Computed values

Crystal & Space group & Theory & E$_{hull}$ (compound itself excluded from the hull) [meV/atom] \\
\hline
BaI$_2$O$_6$ & Cc & r2SCAN+rVV10 & 12 \\